Calculated properties

A defect pair of aluminum-site boron and nitrogen-site sulfur in AlN (charge 0, spin 1/2, about Cs symmetry, nucleus: N with 1 B at 1.60 Å and 3 Al at 1.90 to 1.93 Å, 1.6 Å from the atom with the most spin, mean of 2 alike) was studied in r2SCAN on HSE06 geometries (remark: this charge is never the stable one; in a test radical the isotropic part was over 25% off the all-electron value), where its isotropic ¹⁴N hfcc equals 18.5 MHz and its dipolar hyperfine coupling T of ¹⁴N (A∥ = A<sub>iso</sub> + 2T) equals 1.69 MHz.
Within HSE06, a defect pair of boron-site aluminum and a nitrogen-on-boron antisite in h-BN (P6<sub>3</sub>/mmc) (at the measured lattice, charge -1, spin 1/2, about C1 symmetry, nucleus: N with 2 B at 1.41 Å and 1 Al at 1.80 Å, 3.4 Å from the atom with the most spin) (remark: this charge is never the stable one; a lower, rearranged state exists) is found to have an isotropic ¹⁴N hfcc of 11.3 MHz, a dipolar hyperfine coupling T of ¹⁴N (A∥ = A<sub>iso</sub> + 2T) of 2.58 MHz, a ¹⁴N nuclear quadrupole coupling constant of -2.57 MHz, a η<sub>EFG</sub> of 0.14, a spin-up minus spin-down electron count in the atom's Voronoi cell of 0.049 electrons and a PAW-sphere s spin population of the atom of 0.004 electrons.
Within HSE06, B on Ga's site next to Sc on Ga's site in wurtzite GaN (P63mc) (charge +1, spin 1/2, about Cs symmetry, nucleus: N with 3 Ga at 1.94 to 1.96 Å, with the most spin) is found to have an isotropic ¹⁴N hfcc of 32.0 MHz, a dipolar hyperfine coupling T of ¹⁴N (A∥ = A<sub>iso</sub> + 2T) of 37.7 MHz, a ¹⁴N nuclear quadrupole coupling constant of 4.44 MHz, a η<sub>EFG</sub> of 0.05, a spin-up minus spin-down electron count in the atom's Voronoi cell of 0.831 electrons and a PAW-sphere s spin population of the atom of 0.022 electrons.